ordered Sn0.4Si0.2Ge0.4 (No. 160), biaxial ε_∥ = +1.2%, (0001) plane / PBEsol / density of states within about 0.2 eV of the Fermi level: 0.105 states/eV per atom / energy relative to the unstrained cell: 2.506 meV/atom / mean in-plane stress, positive in tension: 1.294 GPa
Ti4FeAu3 (No. 123) / TM / density of states within about 0.2 eV of the Fermi level: 1.116 states/eV per atom
NiAs-type MoN (No. 194), shear strain of +1.8% between the [11-20] and [1-100] directions / PBEsol / density of states within about 0.2 eV of the Fermi level: 0.462 states/eV per atom / mean Fermi velocity: 6.992 10⁵ m/s / energy relative to the unstrained cell: 1.917 meV/atom / shear stress: 3.520 GPa
SnGe3S4 (Pmmm), at 1.5 GPa / r2SCAN+rVV10 / density of states within about 0.2 eV of the Fermi level: 0.026 states/eV per atom
TiNb2Mo3 (No. 65) / PBEsol / density of states within about 0.2 eV of the Fermi level: 1.014 states/eV per atom
NbMoMgC (No. 164) / r2SCAN+SOC / density of states within about 0.2 eV of the Fermi level: 0.612 states/eV per atom
NiCo2 (No. 227), in the RhCo2 lattice / PBEsol+SOC / density of states within about 0.2 eV of the Fermi level: 1.477 states/eV per atom / largest spin moment on one atom: 1.750 μB / largest orbital moment on one atom, in size: 0.072 μB
MnPd2Al (I4/mmm) / v2-sregTM / density of states within about 0.2 eV of the Fermi level: 0.369 states/eV per atom / mean Fermi velocity: 5.492 10⁵ m/s / spin polarisation near the Fermi level: -18.45 % / largest spin moment on one atom: 3.731 μB; vs experimental value: MnPd2Al (phase not stated): ordered moment = 4.4 μB (for Mn, disordered, neutron diffraction)
Au2AgZn (No. 123) / PBEsol / density of states within about 0.2 eV of the Fermi level: 0.282 states/eV per atom / mean Fermi velocity: 9.910 10⁵ m/s
ScMo5 (No. 12) / HISS / density of states within about 0.2 eV of the Fermi level: 0.520 states/eV per atom
Au3Cu (No. 194) / rMS-RPBEl / density of states within about 0.2 eV of the Fermi level: 0.274 states/eV per atom / energy relative to the Pm-3m structure: 8.30 meV/atom
Sr2Ag2MnO2Se2 (No. 139) / LDA / density of states within about 0.2 eV of the Fermi level: 0.292 states/eV per atom / spin polarisation near the Fermi level: -66.73 % / largest spin moment on one atom: 3.873 μB